Task: estimate the PBEsol result for tetragonal Al6 As5 Sb1 (P-4m2, no. 115).
Answer: isotropic shear modulus μ (Hill approximation) 37.05 GPa, E_Hill 94.19 GPa, elastic stiffness constant C11 125.9 GPa, elastic stiffness constant C12 28.73 GPa and elastic stiffness constant C13 51.81 GPa

Task: estimate the PBEsol result for tetragonal Cu1 Hf1 Sc4 (P4/mmm, no. 123).
Answer: elastic stiffness constant C33 108.3 GPa, elastic stiffness constant C44 46.34 GPa, free-carrier plasma energy averaged over all directions 2.890 eV, ab-plane unscreened plasma frequency 3.197 eV, ωp ∥ c 2.151 eV and directionally averaged resistivity–mean free path product 13.87 10⁻¹⁶ Ω m²